## Al₂GaScN₄ (P3m1), substitutional Si on the Al site (SiAl) (site 1 of 2), sublattice concentration 1/8
DFT (PBEsol) results
total magnetization of the cell: 0.938 μ_B
largest single-site spin moment (m_max): 0.074 μ_B

## NiPtGe₂ (P2₁/m)
DFT (PBEsol) results
average DOS within approximately ±0.2 eV of the Fermi level: 0.351 states/eV per atom

## Zr₂Hf₃C₂N₃ (R3m)
MACE-MPA-0 (machine-learned potential) results
bulk modulus B0: 273 GPa

## In2GaN3 (Cmc21), (100) surface, 10.4 Å film
HSE06@PBE results
IP: 5.89 eV

## vacancy-ordered double perovskite ZrCs₂Cl₆
SCAN results
remark: doubtful: it includes the strain energy of another functional's geometry
enthalpy of formation: -2.33 eV/atom
expt.: formation enthalpy -1992 kJ/mol, or -2.294 eV/atom (298 K)

## HfZr2TiO8 (P-42m)
DFT (PBE) results
theoretical largest Eg near the Fermi energy: 3.357 eV
theoretical highest occupied to lowest unoccupied eigenvalue gap: 3.357 eV

## Ge₂SiC (Cm), neutral missing Ge atom (VGe) (next to 4 Ge), 32 atoms/cell
optB86b-vdW results
average DOS within approximately ±0.4 eV of the Fermi level: 0.094 states/eV per atom

## FeCsS₂ (Imm2), substitutional N on the S site (NS) (6-fold site), sublattice concentration 1/16
PET-OMat-S (machine-learned potential) results
substitution energy E_sub: 1.00 eV

## FeTi, (110) surface slab, thickness of about 12 Å, with substitution of the outermost Fe by Cr
DFT (PBEsol) results
work function φ: 4.88 eV

## Ti₃CN₂ (C2/m), (100) facet, 13.5 Å thick film
r2SCAN meta-GGA results
average DOS within approximately ±0.2 eV of the Fermi level: 0.343 states/eV per atom

## TiW7 (P2/m), neutral W-on-Ti antisite, 32-atom cell
DFT (PBE) results
mean outward relaxation of the nearest neighbours around the defect: -0.011 angstrom
largest atomic shift in the host crystal: 0.018 angstrom

## BiPO₅ (Cc), substitutional Ge on the Bi site (GeBi), sublattice concentration 1/6
r2SCAN meta-GGA results
substitution energy E_sub: 1.75 eV